Simulation summary

Bi adatom on free-standing monolayer 2H-MoS2 by HSE06 (remark: lacks dispersion, which matters here; not checked against measurements) => formation energy in the neutral charge state (μ_Bi from bulk Bi) 2.24 eV
N-on-Se substitutional defect in suspended monolayer 2H-WSe2 subjected to 4% equibiaxial tension by r2SCAN+rVV10 (remark: a lower bound, as the guest's own compounds aren't counted; not checked against measurements) => E^f(q = 0) at the W-rich limit, N chemical potential set by gaseous N2 0.79 eV, E^f(q = 0) at the Se-rich limit, N chemical potential set by gaseous N2 1.53 eV
a vacancy of W in free-standing monolayer WS2 (2H) under 2% biaxial compression by r2SCAN+rVV10 (remark: not checked against measurements) => E_f(q = 0), μ_W = μ(bcc W) 6.94 eV, E_f (q = 0, W-rich) 6.94 eV, E_f (q = 0, S-rich) 4.43 eV